First-principles data

DFT-HSE06 run on wurtzite GaN, Mg dopant on a Ga site paired with a F dopant on a N site, charge 0, spin 1/2, about C1 symmetry, nucleus: Ga with 4 N at 1.94 to 1.95 Å, 3.14 Å from the atom with the most spin (remark: this charge is never the stable one; the isotropic part lacks core polarization) finished: A_iso(⁶⁹Ga) = 71.7 MHz, b(⁶⁹Ga) (axial hf term, A∥ = a + 2b) = 3.34 MHz
DFT-HSE06 run on zinc-blende GaAs (space group F-43m, #216), Ga-on-As antisite defect paired with an As-on-Ga antisite defect, charge -1, spin 1/2, about C3v symmetry, nucleus: Ga with 4 As at 2.45 to 2.46 Å, 9.32 Å from the atom with the most spin (remark: this charge is never the stable one; rough, as it's sensitive to the k-mesh; the isotropic part lacks core polarization) finished: A_iso(⁶⁹Ga) = 12.5 MHz, b(⁶⁹Ga) (axial hf term, A∥ = a + 2b) = 0.14 MHz
PBEsol on HSE06 geometries run on baddeleyite (ZrO₂), Ta dopant on a Zr site paired with a Ga dopant on a Zr site, charge -1, spin 1/2, about C1 symmetry, nucleus: Ga with 6 O at 1.92 to 2.23 Å, part of the defect, 3.71 Å from the atom with the most spin (remark: the isotropic part lacks core polarization) finished: A_iso(⁶⁹Ga) = 59.3 MHz, b(⁶⁹Ga) (axial hf term, A∥ = a + 2b) = 0.57 MHz
DFT-HSE06 run on monoclinic Ga₂O₃, Zr dopant on a Ga site paired with a Ca dopant on a Ga site, charge +1, spin 1/2, on the Ga site with 6 O at a mean 2.00 Å and the Ga site with 6 O at a mean 2.00 Å, about C1 symmetry, nucleus: Ga with 6 O at 1.93 to 2.07 Å, 2.07 Å from the atom with the most spin (remark: the isotropic part lacks core polarization) finished: A_iso(⁶⁹Ga) = -43.9 MHz, b(⁶⁹Ga) (axial hf term, A∥ = a + 2b) = -0.61 MHz
DFT-HSE06 run on zinc-blende GaP, H interstitial paired with a vacancy on the P sublattice, charge +1, spin 1/2, about Cs symmetry, nucleus: Ga with 4 P at 2.36 to 2.38 Å, 3.87 Å from the atom with the most spin, mean of 2 alike (remark: this charge is never the stable one; the isotropic part lacks core polarization) finished: A_iso(⁶⁹Ga) = 72.5 MHz, b(⁶⁹Ga) (axial hf term, A∥ = a + 2b) = 3.53 MHz